{"formula": "chalcopyrite CdSiAs2", "sg": "I-42d", "case": "Te substituting for Cd, 1 in 8", "xc": "PET-OMat-S (machine-learned potential)", "ΔE_sub [eV]": 1.91}